DFT results

* GaAl2N3 (space group C2/m, No. 12), substitutional C on the N site (site 1 of 4), 1 out of 18: HSE06 energy of substitution 4.63 eV